Computed values

Crystal & Space group & Functional & Remark & B/G & Longitudinal sound velocity v$_{L}$ [km s⁻¹] & Transverse sound velocity [km s⁻¹] & Average speed of sound [km s⁻¹] & T$_{D}$ [K] & Theoretical minimum κ$_{L}$ [W/m·K] \\
\hline
thulium iridium boride (TmIr$_{3}$B$_{2}$) & No. 191 & DFT-r2SCAN & metallic, and in good metals electrons carry most of the heat & 1.98 & 5.30 & 2.91 & 3.24 & 409 & 1.1 \\
tantalum chromium germanide (TaCrGe) & No. 189 & DFT-r2SCAN & metallic, and in good metals electrons carry most of the heat & 1.71 & 5.00 & 2.86 & 3.18 & 382 & 0.97 \\